Computed values

We ran r²SCAN's bands fitted to HSE06's (with spin-orbit coupling) on Au3InO6 (C2/m) and found that its electronic band gap used (HSE06 hybrid functional, spin-orbit effects included) is 2.23 eV.
When Ba2CeThAs4 (Imma) (temperature: 600, bands: hse06, carriers: holes, doping: 19) is calculated with r²SCAN's bands fitted to HSE06's (with spin-orbit coupling), the electronic band gap used (HSE06 hybrid functional, spin-orbit effects included) is 0.64 eV.
We ran r²SCAN's bands fitted to HSE06's (with spin-orbit coupling) on PdSiSe (Pca2_1) (temperature: 900, bands: hse06, carriers: holes, doping: 19) and found that its electronic band gap used (HSE06 hybrid functional, spin-orbit effects included) is 0.41 eV.
When Cu2HgSiTe4 (I-42m) (temperature: 600, bands: hse06, carriers: holes, doping: 19) is calculated with r²SCAN's bands fitted to HSE06's (with spin-orbit coupling), the electronic band gap used (HSE06 hybrid functional, spin-orbit effects included) is 0.76 eV.
We ran r²SCAN's bands fitted to HSE06's (with spin-orbit coupling) on HgZn2S3 (Fdd2) and found that its electronic band gap used (HSE06 hybrid functional, spin-orbit effects included) is 2.09 eV.
We ran r²SCAN's bands fitted to HSE06's (with spin-orbit coupling) on ordered TlIn0.5Al0.5Te2 (P4/nbm) (temperature: 600, bands: hse06, carriers: electrons, doping: 19) and found that its electronic band gap used (HSE06 hybrid functional, spin-orbit effects included) is 0.88 eV.
When GaPSe4 (P-42c) is calculated with r²SCAN's bands fitted to HSE06's (with spin-orbit coupling), the electronic band gap used (HSE06 hybrid functional, spin-orbit effects included) is 2.32 eV.
When Cu3Au3Ta2Se8 (R3m) is calculated with r²SCAN's bands fitted to HSE06's (with spin-orbit coupling), the electronic band gap used (HSE06 hybrid functional, spin-orbit effects included) is 2.41 eV.
When Ca3La7Ce3N13 (R3) (temperature: 600, bands: hse06, carriers: electrons, doping: 19) is calculated with r²SCAN's bands fitted to HSE06's (with spin-orbit coupling), the electronic band gap used (HSE06 hybrid functional, spin-orbit effects included) is 1.67 eV.
We ran r²SCAN's bands fitted to HSE06's (with spin-orbit coupling) on Ag2CdGeTe4 (I-4) (temperature: 600, bands: hse06, carriers: electrons, doping: 19) and found that its electronic band gap used (HSE06 hybrid functional, spin-orbit effects included) is 0.61 eV.
We ran r²SCAN's bands fitted to HSE06's (with spin-orbit coupling) on Cu2TiTe3 (Imm2) (temperature: 600, bands: hse06, carriers: holes, doping: 19) and found that its electronic band gap used (HSE06 hybrid functional, spin-orbit effects included) is 1.01 eV.
We ran r²SCAN's bands fitted to HSE06's (with spin-orbit coupling) on CdAs2 (Aea2) (temperature: 300, bands: hse06, carriers: holes, doping: 19) and found that its electronic band gap used (HSE06 hybrid functional, spin-orbit effects included) is 1.52 eV.